formula & space group & case & functional & result & experiment \\
\hline
SrSiAsP & No. 24 & - & r2SCAN+rVV10 & D$_{calc}$ 3.85 g/cm^3; E$_{hull}$ (compound itself excluded from the hull) 29 meV/atom; cohesion energy 4.13 eV/atom & - \\
Li$_{4}$GeO$_{5}$ & No. 4 & - & r2SCAN meta-GGA & D$_{calc}$ 2.94 g/cm^3; E$_{hull}$ (compound itself excluded from the hull) 109 meV/atom; cohesion energy 4.27 eV/atom & - \\
MnSrLi$_{3}$N$_{3}$ & No. 148 & - & r2SCAN meta-GGA & D$_{calc}$ 3.67 g/cm^3; E$_{hull}$ (compound itself excluded from the hull) -18 meV/atom; cohesion energy 3.78 eV/atom & - \\
CoLuC$_{2}$ & No. 38 & - & r2SCAN meta-GGA & D$_{calc}$ 9.50 g/cm^3; E$_{hull}$ (compound itself excluded from the hull) -51 meV/atom; cohesion energy 6.44 eV/atom; electronic DOS g(E$_{F}$) 0.38 per eV per atom & - \\
RhGdF$_{6}$ & No. 148 & - & r2SCAN meta-GGA & D$_{calc}$ 5.21 g/cm^3; E$_{hull}$ (compound itself excluded from the hull) 80 meV/atom; cohesion energy 4.87 eV/atom & - \\
alpha-lead dioxide & - & spin-unpolarized & r2SCAN meta-GGA & D$_{calc}$ 9.66 g/cm^3; cohesion energy 3.80 eV/atom; electronic DOS g(E$_{F}$) 0.02 per eV per atom & PbO2 (P42/mnm): cohesive energy = 3.34 eV per atom (heats of formation); PbO2 (α (columbite type), Pbcn): density = 9.75 g/cm³ \\
PtHfSi & No. 62 & - & r2SCAN meta-GGA & D$_{calc}$ 13.89 g/cm^3; cohesion energy 6.73 eV/atom; electronic DOS g(E$_{F}$) 0.068 per eV per atom & - \\
PuRb$_{2}$Cl$_{5}$ & No. 62 & - & r2SCAN+rVV10 & D$_{calc}$ 4.24 g/cm^3; E$_{hull}$ (compound itself excluded from the hull) -70 meV/atom; cohesion energy 3.96 eV/atom & - \\